Relaxed structures from a DFT study of the etch step (*Ge)2(*GeH)GeF + HF(g) → (*Ge)2GeF2 + *GeH2 (HF breaking the Ge-Ge dimer bond) on Ge(100)-(2×1), with one H on each dimer atom

They can include metastable forms, forms that only their symmetry keeps from distorting, and reference structures, such as a clean host or a free molecule. Many lattices were held, and may come from another functional. Learned potentials proposed many of the starting structures, and made any amorphous part.

A slab (2 F, 56 Ge and 24 H atoms), relaxed in r2SCAN+rVV10 with the first 32 atoms held:
82
Lattice="11.3135 0 0 0 11.3135 0 0 0 25" pbc="T T F"
H 3.677 0.849 6.007
H 9.331 0.846 6
H 4.808 1.98 6.007
H 10.467 1.982 6
H 0.846 3.674 6
H 6.505 3.677 6.007
H 1.982 4.811 6
H 7.637 4.808 6.007
H 3.674 6.503 6
H 9.334 6.505 6.007
H 4.811 7.639 6
H 10.465 7.637 6.007
H 0.849 9.334 6.007
H 6.503 9.331 6
H 1.98 10.465 6.007
H 7.639 10.467 6
Ge 2.828 0 6.937
Ge 8.485 0 6.937
Ge 0 2.828 6.937
Ge 5.657 2.828 6.937
Ge 2.828 5.657 6.937
Ge 8.485 5.657 6.937
Ge 0 8.485 6.937
Ge 5.657 8.485 6.937
Ge 1.414 1.414 8.352
Ge 7.071 1.414 8.352
Ge 4.243 4.243 8.352
Ge 9.899 4.243 8.352
Ge 1.414 7.071 8.352
Ge 7.071 7.071 8.352
Ge 4.243 9.899 8.352
Ge 9.899 9.899 8.352
Ge 11.293 0.02 9.765
Ge 8.514 2.801 9.763
Ge 2.802 2.855 9.763
Ge 0.017 5.637 9.761
Ge 5.636 5.678 9.763
Ge 2.852 8.462 9.764
Ge 8.46 8.509 9.763
Ge 5.677 11.294 9.758
Ge 4.238 1.412 11.089
Ge 7.076 4.24 11.09
Ge 9.9 7.076 11.096
Ge 1.414 9.896 11.097
Ge 9.903 1.411 11.269
Ge 1.407 4.248 11.26
Ge 4.242 7.067 11.263
Ge 7.07 9.906 11.258
Ge 2.827 0.001 12.463
Ge 5.661 2.822 12.452
Ge 8.488 5.653 12.465
Ge 0.007 8.478 12.47
Ge 0.004 2.83 12.731
Ge 2.811 5.667 12.725
Ge 5.646 8.5 12.718
Ge 8.488 11.306 12.731
Ge 1.497 1.335 14.025
Ge 6.988 1.486 14.021
Ge 4.28 4.139 13.992
Ge 9.829 4.328 14.032
Ge 7.17 7.037 14.01
Ge 1.338 7.155 14.045
Ge 9.987 9.816 14.024
Ge 4.153 9.98 14.029
Ge 6.206 5.098 15.148
Ge 5.127 0.526 15.291
Ge 3.358 2.291 15.298
Ge 7.978 3.333 15.286
Ge 10.796 6.183 15.308
Ge 9.034 7.956 15.303
Ge 2.299 9.017 15.307
Ge 0.533 10.787 15.286
F 3.155 5.853 16.542
H 5.515 0.145 16.738
H 2.983 2.693 16.74
H 8.626 8.344 16.742
H 0.14 11.177 16.729
H 8.297 3.006 16.755
F 5.655 5.543 16.824
H 4.068 5.763 16.783
H 11.165 5.797 16.756
H 2.677 8.665 16.759
